| formula | symmetry | case | theory | remark | result | lab value |
|---|---|---|---|---|---|---|
| amorphous SiO2 with a surface OH density of 4.1 nm⁻² | - | Hf atom (in a molecule with no bond to the surface; bonded to O and 11 C) of intact adsorbed Hf(MeCp)2Me(OMe), coverage 0.69 × 10¹⁴ cm⁻² | r²SCAN ΔSCF on r²SCAN+rVV10 geometries | its lab check passed, but had no case like this; one small patch, and a learned potential made the glass; the surface is metastable, as it has a lower form; its calibration, in a metal, may not carry over; less sure for a transition metal in a compound | Hf 4f7/2 BE (vs. E_vac of the adsorbate-free surface, one-point calibration to experiment) 21.31 eV | - |
| unsupported (211) nanosheet comprising 3 cationic layers of antipolar Pbca-Hf0.5Zr0.5O2 | - | Miller indices referred to a 10.0 × 5.2 × 5.1 Å cell, alternating Hf and Zr planes, clean surface | r²SCAN on r²SCAN+rVV10 geometries | not checked against measurements | surface energy σ (mean of both faces) 1.31 J/m^2; energy with respect to the bulk monoclinic (P21/c) phase 656.3 meV per cation; polymorph energy of the bulk from which the slab was cut, measured from the monoclinic (P21/c) bulk 40.9 meV per cation; magnitude of the vacuum-level offset between the two faces 0.01 eV | - |
| the Σ83 (735)[11-2] symmetric tilt grain boundary in fcc Al | - | - | r²SCAN | not checked against measurements | work of separation 1.51 J/m^2 | - |
| a-SiN:H with 20 at.% H (Si44N62H26 model) | - | reaction Si-N + NH3 → Si-NH2 + H-N of one molecule with one Si-N bond, at one 1.79 Å bond picked for a low transition state and for a low product, with the attacked Si bonded to 1 H and 3 N, and the leaving N to 1 H and 2 Si at angles of 109° and 136° to the bond | transition-state theory on r²SCAN+rVV10 | not checked against measurements; the glass is a bond-switching model; no tunnelling or back reaction | log10(A/s⁻¹) at 25 °C (ZPE term included in A) 13.7; log10 rate coefficient (s⁻¹, molecule already at the bond, 400 °C) 7.6; log10(A/s⁻¹) at 400 °C (ZPE term included in A) 12.6; log10 rate coefficient (s⁻¹, molecule already at the bond, 900 °C) 9.4; log10(A/s⁻¹) at 900 °C (ZPE term included in A) 12.3 | - |
| cubic GaAs | F-43m | Si substituting for As at the As core of a 90° Shockley partial, Burgers vector 1/6⟨112⟩, line along ⟨110⟩, glide plane (111), core structure: glide set, with the double-period reconstruction, one defect per 16.0 Å of line | r²SCAN | - | nearest-neighbor distance of Si at the dislocation core, charge state -1 2.36 Å; Loewdin partial charge of the silicon atom at the dislocation core, for overall defect charge -1 0.07 e; core-centre distance of the minimum-energy site, charge -1 0.7 Å; ΔV/V (Voronoi) of its most favorable site in the clean core (q = -1) 2.9 % | - |
| intermediate in the aqueous cleavage of the Si-O bond of Si(CH2NH2)(OH)2-OSiH3 (a cluster model of a low-k film or a silane's monolayer) by acid hydrolysis with H3O⁺ | - | 3 further explicit waters, etchant at 1 mol/L, associative path; at this point: adduct | ωB97M-V/SMD//B3LYP-D4 | - | Si–O(leaving group) Wiberg bond index 0.53; charge of the central Si in Knizia's intrinsic atomic orbital scheme 1.78 e; net atomic charge of the leaving O from IAO population analysis -1.04 e | - |
| O vacancy with added H near the amorphous HfO2/amorphous In3GaZn2O8 interface | - | in the amorphous In3GaZn2O8, 0.5 Å away from interface 1 | HISS | one site in one model; shallow levels aren't counted; the passivant doesn't stay bonded at the defect | stable charge state at the VBM of amorphous In3GaZn2O8 3 e; stable charge state with the Fermi level at the conduction band minimum of a-In3GaZn2O8 1 e | - |
| the reaction AlCl3* → AlCl2* + Cl* on Al/Ni-terminated NiAl(110) precovered with 12.8 Al per nm² | - | 0.94 nm² cell | harmonic transition-state theory on rev-vdW-DF2 | this method missed its lab check on clean surfaces' barriers; the barrier may be too high, as the path starts above the reactants' lowest state; the surface itself rearranges; may be too fast, as any rise to the separated fragments isn't counted | decadic logarithm of the forward rate coefficient in s⁻¹ at 200 °C 7.5; decadic logarithm of the forward rate coefficient in s⁻¹ at 300 °C 8.5; decadic logarithm of the forward rate coefficient in s⁻¹ at 400 °C 9.1; log10 of the fraction of gas-phase collisions with the surface that lead to reaction at 300 °C 0.0 | - |
| bare Mo(110) | - | tricarbonyl(2,3-dimethylbutadiene)ruthenium adsorbed, 1.12 nm² cell | transition-state theory on rev-vdW-DF2//r²SCAN+rVV10 | this method missed its lab check on desorption | activation energy of non-dissociative desorption at 250 °C (Arrhenius) 5.10 eV; log10 of the rate coefficient for molecular desorption in s⁻¹ at 150 °C -39.2; log10 of the rate coefficient for molecular desorption in s⁻¹ at 250 °C -27.6; log10 of the rate coefficient for molecular desorption in s⁻¹ at 350 °C -19.7; log10 of the rate coefficient for molecular desorption in s⁻¹ at 450 °C -14.1 | - |
| amorphous mixed oxide of indium, gallium and zinc in the atomic proportions 3:1:2 | - | In atom (bonded to 5 O at 2.04 to 2.33 Å), sample 2, generated by quenching, no defect introduced | r²SCAN with semicore states | such values missed their lab check, which had only other elements; a learned potential made the glass; the sign means little, as η is near 1 | ¹¹⁵In nuclear quadrupole coupling constant (C_Q) -121 MHz | - |
| layered hexagonal (held flat) GaN with Be on 8.33% of the cation sites and O on 8.33% of the anion sites | - | stress-free, one quasi-random Ga44Be4N44O4 cell | r²SCAN+rVV10 | - | volume per cation 21.79 Å³; lattice constant ratio (c/a) 1.459 | - |
| Hacac adsorbed on Ru/Si-terminated CsCl-type RuSi(110) | - | Hacac: acetylacetone (enol) | rev-vdW-DF2 | this method missed its lab check | binding energy to the surface (negative if bound) -0.89 eV; E_form (ref. CH4(g), H2O(g), H2(g)) 4.41 eV | - |
| amorphous Ga-Zn oxide (Ga:Zn = 2:1) | - | Zn atom (bonded to 4 O; 3.38 Å from the defect) at an O vacancy (charge 0; the missing O was bonded to 3 Ga; nearest metals Ga at 1.4 Å, Ga at 1.6 Å, Ga at 2.3 Å, Ga at 3.4 Å and Zn at 3.4 Å) | r²SCAN | such values missed their lab check; a learned potential made the glass | ⁶⁷Zn C_Q -15.8 MHz; electric field gradient asymmetry parameter 0.64 | - |
| the gas-phase dissociative electron attachment e⁻ + HfCp2Me → HfCpMe⁻ + Cp | - | - | r²SCAN-D4//ωB97X-D3(BJ) | not checked against measurements | E_th (thermochemical, 0 K) 4.18 eV | - |
| electron-attachment-induced NO loss from gas-phase CF3NO giving CF3⁻ | - | parent molecule: trifluoronitrosomethane | ωB97M-V//ωB97X-D3(BJ) | not checked against measurements | E_th (thermochemical, 0 K) -0.09 eV | - |
| amorphous mixed oxide of indium, gallium and zinc in the atomic proportions 4:1:1 | - | O atom (neighbours In at 2.08 Å (which has 5 O), In at 2.10 Å (5 O), In at 2.13 Å (6 O); 2.52 Å from the defect) at an O vacancy holding one H (charge +1; as H on metal; the missing O was bonded to 3 In and 1 Zn; nearest metals In at 2.0 Å, In at 2.2 Å, Zn at 2.3 Å, In at 2.4 Å and Zn at 3.2 Å) | LAK on r²SCAN geometries | such values missed their lab check; a learned potential made the glass | NQCC C_Q for ¹⁷O 2.42 MHz; electric field gradient asymmetry parameter 0.65 | - |
| formation of the Mg(OH)⁺/F⁻ ion pair in electron collisions with free MgF(OH) molecules | - | - | CCSD(T)//ωB97X-D3(BJ) | not checked against measurements | E_th (thermochemical, 0 K) 10.14 eV | - |
| aqueous cleavage of the Ge-O bond of GeH2(GeH3)-OH (a cluster model of germanium) by HF2⁻ | - | microsolvated by 3 extra waters, 1 mol/L etchant, associative route | r²SCAN-D4/SMD//B3LYP-D4 | this method missed its lab check; the change with temperature is unreliable; rough, as its top isn't a saddle | log10 of the Eyring rate constant per bond (s⁻¹) at 80 °C and 1 M etchant 3.4 | - |
| gas-phase ion-pair formation e⁻ + CHCl=CHCl → CHClCH⁺ (rearranged) + Cl⁻ + e⁻ | - | parent molecule: (Z)-1,2-dichloroethylene | ωB97M-V//ωB97X-D3(BJ) | not checked against measurements | E_th (thermochemical, 0 K) 8.34 eV | - |
| Cl substituting for Si at the coincidence interface of tetragonal WSi2(110) with Si-terminated 3C-SiC(111) | - | solute coverage 1 atom per 0.71 nm², 4:9 coincidence cell, 0.2° rotation, SiC strained -1.7% and -2.5% | r²SCAN | this method missed its lab check; an idealized interface, with no sites tried inside the SiC; includes a transfer of charge that parted faces wouldn't have | Rice-Wang change in work of separation per solute atom, solute on the SiC fracture surface (negative if embrittling) -2.62 eV; solute-induced change in the work of separation per unit area, with the solute left on the SiC fracture surface -0.59 J/m^2 | - |
| C40 NbSi2 | - | - | r²SCAN+rVV10//rev-vdW-DF2 | - | E_f -0.56 eV per atom | formation enthalpy -138 kJ/mol (298 K) |
| hydrogenated amorphous silicon carbonitride (SiCN:H) with 21% H (modelled as Si46N32C26H28) | - | one Xe atom, at one cell's bottleneck, in a ring of 9 Si, 4 C and 5 N atoms, centred 1.3 Å from the nearest atom of the undisturbed glass, closest contact Xe to H 2.36 Å | transition-state theory on r²SCAN+rVV10 | not checked against measurements; the glass is a bond-switching model; uncertain by an order of magnitude or more; a real film may be far more permeable | cell-specific log10 permeability (mol/(m s Pa), dilute gas, T = 25 °C) -95.9; cell-specific log10 permeability (mol/(m s Pa), dilute gas, T = 200 °C) -65.8; cell-specific log10 permeability (mol/(m s Pa), dilute gas, T = 400 °C) -50.6 | - |
| amorphous mixed oxide of indium, gallium and zinc in the atomic proportions 10:1:1 | - | O atom (bonded to 4 In at 2.13 to 2.25 Å), sample 1, generated by quenching, no defect introduced | r²SCAN | such values missed their lab check; a learned potential made the glass; the sign means little, as η is near 1 | NQCC C_Q for ¹⁷O 2.63 MHz; electric field gradient asymmetry parameter 0.95 | - |
| monoclinic Ga2O3 | - | substitutional As impurity at the O site (As_O), O site in a shell of 3 Ga, mean radius 1.91 Å, charge states +3 and +2 with net moments of 0 μB and 1 μB respectively, the +3 state being metastable | HISS + one-dimensional multiphonon theory with HSE06 coupling | it has rearranged away from the named sites; one charge is never the lowest (negative U); the carrier changes its orbital on the way; from an extrapolated curve; near or past the s-wave limit, so it only shows fast capture; such values missed their lab check badly, and real capture can be far faster | direct multiphonon electron capture cross-section at 300 K, charge state +3 2.4e-13 cm² | - |